Simulation summary

Task: estimate the PBEsol ΔSCF on r2SCAN+rVV10 geometries result for an In atom (bonded to 2 C and N, and to O of the surface) of intact adsorbed (3-dimethylaminopropyl)dimethylindium on bare amorphous InGaZnO4 (coverage 0.86 per nm²) (remark: its lab check passed, but had no case like this; one small patch, and a learned potential made the glass; partly dissociated, with a bond stretched by over 18%; its calibration, in a metal, may not carry over; at best metastable, as a reacted form is lower).
Answer: indium 3d5/2 ionisation energy referred to the adsorbate-free surface's vacuum level after calibration against a single measured line 450.66 eV

Task: estimate the r2SCAN+rVV10 result for an inhibitor layer of 1-hexyne (bound by BuCCH → C6H9* + ½ H2) on clean (0001) facet of Ru (supercell area 1.57 nm², surface density 0.6 molecules per nm²).
Answer: mean d_C-Ru at the adsorbate-surface interface 2.14 angstrom, average total Bader charge of the largest chemisorbed fragment of a molecule -0.77 e and shift in the slab cell's dipole moment on inhibitor coverage, relative to the uninhibited surface (positive end towards vacuum counted as positive) 0.45 e Å

Q: What does r2SCAN-D4//ωB97X-D3(BJ) give for the formation of RhH(Me-amd)(NH₂)(CO)₂ from Rh(Me-amd)(CO)₂ and NH₃ by gas-phase oxidative addition (Me-amd: N,N'-dimethylacetamidinate) (remark: the same calculation in ωB97M-V missed its lab check on activation energies)?
A: The ΔH‡(298 K) relative to separated reactants on the singlet surface is 150.7 kJ mol⁻¹.

Task: estimate the harmonic transition-state theory on rev-vdW-DF2 result for the reaction PhEt* → cyclo[C(CHCH3)CHCHCHCHCH]* + H* on Mo(111) (PhEt: ethylbenzene) (remark: this method missed its lab check on barriers).
Answer: log10 of the rate constant of the forward reaction in s⁻¹ at 200 °C 11.3, log10 of the rate constant of the forward reaction in s⁻¹ at 300 °C 11.6, log10 of the rate constant of the forward reaction in s⁻¹ at 400 °C 11.8, log10 of the reverse rate constant in s⁻¹ at 300 °C, per site at unit coverages 7.0 and log10 of the fraction of gas-phase collisions with the surface that lead to reaction at 300 °C 0.0

Task: estimate the DD-PBE0 on HSE06 geometries result for substitutional Ta in Si (charge -1, spin 1, about Td symmetry, nucleus: Si with 4 Si at 2.35 to 2.36 Å, 7.72 Å from the atom with the most spin, mean of 12 alike).
Answer: Voronoi atomic spin population ρ 0.002 electrons

Task: estimate the r2SCAN+rVV10 on rescaled rev-vdW-DF2 geometries result for near-surface diffusion of C deeper into Al/Ni-terminated NiAl(110) (carbon at 1.4 atoms per nm², moving from its lowest energy minimum at depths up to 2.15 Å to its lowest at depths of 2.15 to 4.3 Å) (remark: not checked against measurements; a whole plane shifted sideways, so it may depend on the slab's size).
Answer: overall barrier height excluding zero-point energy 1.05 eV

Task: estimate the PBEsol on r2SCAN+rVV10 geometries result for a free-standing (11-20) film of 4 cation layers cut from hexagonal (P-3m1) La2O3 (clean slab, indexed to a 3.9 × 3.9 × 6.1 Å bulk cell) (remark: not checked against measurements).
Answer: γ_surf (mean of both faces) 1.1 J m⁻², energy relative to the bulk hexagonal (P-3m1) phase 678.7 meV per cation and abs(E_vac(top face) − E_vac(bottom face)) 0.00 eV

Q: What does r2SCAN ΔSCF on r2SCAN+rVV10 geometries give for a C atom (in C8H13HfO; bonded to 3 C and Hf) of the adsorbed product of the step O-H* + Hf(MeCp)2Me(OMe) → O-Hf(MeCp)Me(OMe)* + MeCpH on (101) face of alpha-cristobalite SiO₂ carrying 4.9 hydroxyls per square nanometre as single silanols (surface concentration Γ = 0.61 nm⁻²) (remark: not checked against measurements; the product may have lower forms)?
A: The core-level C 1s binding-energy shift (relative to C bonded to 3 C and Hf in gaseous Hf(MeCp)2Me(OMe)) is 0.37 eV, the initial-state part of the C 1s shift (relative to C bonded to 3 C and Hf in gaseous Hf(MeCp)2Me(OMe)) is 0.77 eV and the final-state (screening) part of the C 1s shift (relative to C bonded to 3 C and Hf in gaseous Hf(MeCp)2Me(OMe)) is -0.40 eV.

Q: What does r2SCAN on r2SCAN+rVV10 geometries give for an N atom (bonded to H and 2 C) of gaseous ethylmethylamine (HNEtMe) (molecule in vacuo)?
A: The net Bader charge of the nitrogen atom in the ground state is -1.15 e and the QTAIM charge of N in the presence of the core hole, including the hole's charge is -1.12 e.

Q: What does HSE06 give for a C substitutional on O next to an O vacancy defect in m-HfO₂ (charge +1, spin 1/2, on the O site with 4 Hf at a mean 2.20 Å and the O site with 3 Hf at a mean 2.08 Å, about C1 symmetry, nucleus: Hf with 5 O at 2.04 to 2.17 Å and 1 C at 2.16 Å, 2.16 Å from the atom with the most spin) (remark: this charge is never the stable one)?
A: The Voronoi atomic spin population ρ is 0.023 electrons, the s-orbital spin population in the atom's PAW sphere is 0.001 electrons, the net p-electron spin within the atom's projector augmented-wave sphere is 0.002 electrons and the atomic d spin population ρ_d (PAW sphere) is 0.020 electrons.

Task: estimate the r2SCAN+rVV10 result for H⁺ attached to O at the 180° (100) DW in polar o-phase ZrO₂ (Pca2_1) (with the tetragonal pattern reversed and the polar layers in register, charge +1, defect at (0.25, 0.75, 0.25) of the non-polar parent's cell, 3-fold O site, one defect per 51 Å² of wall, wall moving with oxygen crossing the cation plane) (remark: not checked against measurements; uncorrected for its images' field, which can attract the wall).
Answer: activation energy of the single wall step that crosses the defect, taken in the easier direction 0.000 eV, energy barrier for the domain wall to step through the defect in the harder direction 0.175 eV, overall energy barrier for the domain wall to pass the defect, easier direction 0.392 eV and maximum cumulative energy rise as the domain wall passes the defect, harder direction 0.399 eV

Q: What does r2SCAN on HSE06 geometries give for a P substitutional on Si next to a Si vacancy defect in 4H-SiC (4H polytype, charge -2, spin 1/2, on the hexagonal site of Si and the quasi-cubic site of Si, about C1 symmetry, nucleus: Si with 4 C at 1.83 to 1.90 Å, 1.83 Å from the atom with the most spin)?
A: The Voronoi atomic spin population ρ is 0.003 electrons.

Q: What does harmonic transition-state theory on optB88-vdW//rev-vdW-DF2 give for the reaction hfac* → CF3C(O)CC(CF3)O* + H* on Al-terminated θ-CuAl2(001) (hfac: hexafluoroacetylacetonate) (remark: the same calculation in rev-vdW-DF2 missed its lab check on barriers; the surface itself rearranges; the saddle has no imaginary mode on a rigid slab; a much lower path may exist)?
A: The log10 of the rate constant of the forward reaction in s⁻¹ at 200 °C is -8.9, the log10 of the rate constant of the forward reaction in s⁻¹ at 300 °C is -5.0 and the log10 of the rate constant of the forward reaction in s⁻¹ at 400 °C is -2.3.

Q: What does transition-state theory on rev-vdW-DF2//r2SCAN+rVV10 (no better than guessing on published processes) give for the initial uptake of WCl5 after the inhibitor butanethiol (100 Pa; a full layer wherever it stays) on bare TiN(100) vs. amorphous SiO₂ (4.1 OH nm⁻²) (precursor partial pressure 10 Pa) (remark: this method missed its lab check on sticking probabilities; first steps on ideal surfaces, not a film's selectivity; one patch of a glass that a learned potential made; the limits are for a further step that takes 1 s or no time; the slab has a lower form; this approach missed its lab check on selectivity; uptake on TiN(100) is rough)?
A: The log₁₀ of uptake rate on TiN(100) over SiO₂ (lower limit, 250 °C) is -29.9, the log₁₀ of uptake rate on TiN(100) over SiO₂ (lower limit, 400 °C) is -26.5, the log₁₀ of uptake rate on TiN(100) over SiO₂ (lower limit, 550 °C) is -24.4, the upper limit of lg(R_TiN(100)/R_SiO₂) at T = 250 °C is -26.9, the upper limit of lg(R_TiN(100)/R_SiO₂) at T = 400 °C is -21.2 and the upper limit of lg(R_TiN(100)/R_SiO₂) at T = 550 °C is -17.5.

Q: What does ωB97M-V//ωB97X-D3(BJ) give for gaseous GeCl3(NEtMe) (name: trichloro(ethylmethylamino)germane) (remark: not checked against measurements)?
A: The vertical ionization energy is 8.99 eV, the adiabatic electron affinity is 1.38 eV and the negative-ion vertical detachment energy is 3.12 eV.

Task: estimate the rev-vdW-DF2 result for Ir(CH₂CHCH₂)₃* dissociation to Ir(CH₂CHCH₂)₂(CH₂CHCH)* + H* at the (111) surface of iridium (remark: this method missed its lab check; the barrier may be too low, as DFT didn't follow the whole path; no saddle, as the path falls straight to the products).
Answer: activation energy along the proposed path, from the adsorbed reactant 0.26 eV and maximum energy along the proposed reaction path, relative to the gas-phase reactant -1.10 eV

Q: What does ωB97M-V//ωB97X-D3(BJ) give for the gas-phase dissociative ionization e⁻ + AlH(OMe)2 → AlH(OMe)⁺ + OCH3 + 2 e⁻ (remark: not checked against measurements)?
A: The thermochemical onset at 0 K is 11.65 eV.

Task: estimate the HSE06 result for Cu in an interstitial position in GaSb (remark: an unsure finite-size correction; a lower state may be missing; the guest may have taken a host atom's site; spin-orbit coupling matters here, and is left out; less sure for a partly filled d or f shell; this method missed its lab check).
Answer: transition level (-/+) above E_v 0.69 eV and transition level (-/+) below E_c 0.19 eV

Task: estimate the transition-state theory on ωB97M-V//r2SCAN+rVV10 result for the reaction O-H* + Ru(tmm)(CO)3 → O-Ru(CO)3(tmm·H)* (Ru(tmm)(CO)3 = tricarbonyl(trimethylenemethane)ruthenium) at a full inhibitor layer of acetic acid (bound by AcOH + OH* → C2H3O2* + H2O; 5.4 per nm²) on amorphous Al2O3 with 7.2 OH per nm² (1.11 nm² cell, gas at 10 Pa) (remark: not checked against measurements; a surface atom is drawn up, over an unknown barrier; from a constrained structure, not a true saddle; one patch of a glass that a learned potential made; the final products' energy is unknown; the reference layer relaxed to a lower form; the slab has a lower form; with estimated vibrations).
Answer: log10 of the net rate per site in s⁻¹ at 150 °C, for this reaction in the absence of competing ones -44.0, log10 of the net rate per site in s⁻¹ at 250 °C, for this reaction in the absence of competing ones -35.9 and log10 of the net rate per site in s⁻¹ at 350 °C, for this reaction in the absence of competing ones -30.4

Task: estimate the HSE06 ΔSCF on r2SCAN+rVV10 geometries result for a surface N atom (bonded to 2 H and Si, and to Hf of the adsorbate; donating an H bond to N; level with the adsorbate-free surface's top heavy atom) beside the adsorbed product of the step N-H* + HfCl4 → N-HfCl3* + HCl on amorphous Si₃N₄ (NH₂: 4.3 nm⁻², NH: 4.3 nm⁻²) (surface concentration Γ = 0.86 nm⁻²) (remark: its lab check passed, but had no case like this; one small patch, and a learned potential made the glass; the surface is metastable, as it has a lower form; the product may have lower forms).
Answer: nitrogen 1s ionisation energy referred to the adsorbate-free surface's vacuum level after calibration against a single measured line 403.32 eV and N 1s binding energy shift relative to the substrate peak 2.25 eV

Task: estimate the HISS result for V_O near the a-Al₂O₃/a-InGaZnO₄ interface (5.1 Å from interface 1 in a-InGaZnO₄, coordinated by 2 Ga and 2 Zn) (remark: one site in one model; one charge is only metastable; includes a wider rearrangement of the stack; not converged with the cell's size; a lower structure may be missing; the same calculation in HSE06 missed its lab check).
Answer: ε(+2/+1) − E_VBM, a-InGaZnO₄ 4.81 eV

Task: estimate the RPBE//rev-vdW-DF2 result for CH₃C(CH)CH₃(ads) → CH₃C(C)CH₃(ads) + H(ads) on Si-terminated TaSi₂(101̄2).
Answer: forward barrier E_a,fwd, referenced to the adsorbed reactant 1.19 eV

Q: What does HSE06 on r2SCAN+rVV10 geometries give for a 5-layer stack of WS2 in AbA BaB CbC BcB CbC stacking (stacking sequence read from the bottom up, capital letters denote anions) (remark: not checked against measurements)?
A: The conduction band minimum at 0.53 of the way along Γ–K relative to the top vacuum level is -3.826 eV, the layer-resolved CBM weight (layer 1, numbered bottom to top) is 4 %, the layer-resolved CBM weight (layer 2, numbered bottom to top) is 14 %, the layer-resolved CBM weight (layer 3, numbered bottom to top) is 33 %, the layer-resolved CBM weight (layer 4, numbered bottom to top) is 35 % and the layer-resolved CBM weight (layer 5, numbered bottom to top) is 14 %.

Task: estimate the PBE0-D3(BJ)//ωB97X-D3(BJ) result for the gas-phase ion-pair formation e⁻ + Ta(NtBu)(NMe2)2 → Ta(NtBu)(NMe2)⁺ + NMe2⁻ + e⁻ (remark: not checked against measurements).
Answer: thermochemical onset at 0 K 9.40 eV

Q: What does r²SCAN give for the Ru₂Al₃ grain boundary (Os₂Al₃ structure type, asymmetric, 50°, planes (1 2 5̄)/(1̄ 1 4̄))?
A: The largest interstitial site radius, center to nearest nucleus is 2.24 angstrom.

Q: What does ωB97M-V//ωB97X-D3(BJ) give for dissociative ionization of gaseous AlCl₂(PH₃) to AlCl₂⁺ + PH₃ + 2e⁻ by electron impact (remark: not checked against measurements)?
A: The thermochemical onset at 0 K is 8.19 eV.

Q: What does ωB97X-D3(BJ) give for gaseous HfMe⁻ (triplet, anion of: methylhafnium) (remark: more diffuse functions might bind the anion more; the ion is at best metastable)?
A: The hafnium–carbon distance is 2.250 angstrom.